First-principles data

1. perovskite BaTiO3 with 1 Sc substituting for Ti and 1 H interstitial per 8 formula units, lowest-energy config. found, stress σ = 0, s.g. P1: r2SCAN+rVV10 (remark: not checked against measurements) maximum atomic displacement of O relative to its ideal position 0.22 angstrom, mean distance between hydrogen and its coordinating neighbours 0.973 angstrom, smallest nearest-neighbor distance around H 0.973 angstrom, effective CN of H atoms 1
2. In-substituted BaZrO3 perovskite (2 In replacing Zr, 1 O vacancy, 8-f.u. cell), energetically preferred among the configurations studied, mechanically free, space group No. 25 (Pmm2): r2SCAN+rVV10 (remark: not checked against measurements; its symmetry isn't settled) maximum atomic displacement of O relative to its ideal position 0.25 angstrom